Calculated properties

Ba2BiInS5 in Cmc21, mobile holes (h⁺); HSE06 with spin–orbit coupling; thermoelectric power (TEP) at 900 K with doping of 1e+18 per cubic centimetre 688 μV K⁻¹; thermoelectric power (TEP) at 900 K with doping of 1e+19 per cubic centimetre 490 μV K⁻¹; thermoelectric power (TEP) at 900 K with doping of 1e+20 per cubic centimetre 293 μV K⁻¹; thermoelectric power (TEP) at 900 K with doping of 1e+21 per cubic centimetre 104 μV K⁻¹
rock-salt magnesium monosulfide in Fm-3m, electron transport; HSE06 with spin–orbit coupling; thermoelectric power (TEP) at 900 K with doping of 1e+18 per cubic centimetre -597 μV K⁻¹; thermoelectric power (TEP) at 900 K with doping of 1e+19 per cubic centimetre -400 μV K⁻¹; thermoelectric power (TEP) at 900 K with doping of 1e+20 per cubic centimetre -210 μV K⁻¹; thermoelectric power (TEP) at 900 K with doping of 1e+21 per cubic centimetre -71 μV K⁻¹
AlV3O9 in C2/c, mobile holes (h⁺); r²SCAN with spin–orbit coupling (remark: The holes are so heavy that they may hop rather than move in bands, which the calculation assumes); thermoelectric power (TEP) at 900 K with doping of 1e+18 per cubic centimetre 816 μV K⁻¹; thermoelectric power (TEP) at 900 K with doping of 1e+19 per cubic centimetre 618 μV K⁻¹; thermoelectric power (TEP) at 900 K with doping of 1e+20 per cubic centimetre 420 μV K⁻¹; thermoelectric power (TEP) at 900 K with doping of 1e+21 per cubic centimetre 220 μV K⁻¹
ZnIn2SnAs4 in I-42m, mobile holes (h⁺); r²SCAN with spin–orbit coupling (remark: The undoped crystal's own electrons and holes change the coefficient by 10 μV/K or more up to 10¹⁸ per cm³ at 300 K, up to 10¹⁹ at 600 K and up to 10¹⁹ at 900 K, and the second set's often at heavier doping and lower temperature too. Those values, of which some even have their sign reversed, hang on the gap, and on giving electrons and holes the same relaxation time. r2SCAN usually makes a gap too narrow. HSE06 gives these bands a gap of 0.49 eV); thermoelectric power (TEP) at 900 K with doping of 1e+18 per cubic centimetre -67 μV K⁻¹; thermoelectric power (TEP) at 900 K with doping of 1e+19 per cubic centimetre 161 μV K⁻¹; thermoelectric power (TEP) at 900 K with doping of 1e+20 per cubic centimetre 242 μV K⁻¹; thermoelectric power (TEP) at 900 K with doping of 1e+21 per cubic centimetre 106 μV K⁻¹
Ba2MgC6O6N6 in R-3, electron transport; HSE06 with spin–orbit coupling; thermoelectric power (TEP) at 900 K with doping of 1e+18 per cubic centimetre -775 μV K⁻¹; thermoelectric power (TEP) at 900 K with doping of 1e+19 per cubic centimetre -576 μV K⁻¹; thermoelectric power (TEP) at 900 K with doping of 1e+20 per cubic centimetre -378 μV K⁻¹; thermoelectric power (TEP) at 900 K with doping of 1e+21 per cubic centimetre -183 μV K⁻¹
GeBr2F10 in P21/c, electron transport; r²SCAN with spin–orbit coupling; thermoelectric power (TEP) at 900 K with doping of 1e+18 per cubic centimetre -733 μV K⁻¹; thermoelectric power (TEP) at 900 K with doping of 1e+19 per cubic centimetre -535 μV K⁻¹; thermoelectric power (TEP) at 900 K with doping of 1e+20 per cubic centimetre -337 μV K⁻¹; thermoelectric power (TEP) at 900 K with doping of 1e+21 per cubic centimetre -148 μV K⁻¹
BaBi2F12 in P-1, electron transport; r²SCAN with spin–orbit coupling; thermoelectric power (TEP) at 900 K with doping of 1e+18 per cubic centimetre -632 μV K⁻¹; thermoelectric power (TEP) at 900 K with doping of 1e+19 per cubic centimetre -434 μV K⁻¹; thermoelectric power (TEP) at 900 K with doping of 1e+20 per cubic centimetre -241 μV K⁻¹; thermoelectric power (TEP) at 900 K with doping of 1e+21 per cubic centimetre -75 μV K⁻¹
NaMgF3 in Cmcm, electrons; HSE06 with spin–orbit coupling; thermoelectric power (TEP) at 900 K with doping of 1e+18 per cubic centimetre -557 μV K⁻¹; thermoelectric power (TEP) at 900 K with doping of 1e+19 per cubic centimetre -360 μV K⁻¹; thermoelectric power (TEP) at 900 K with doping of 1e+20 per cubic centimetre -174 μV K⁻¹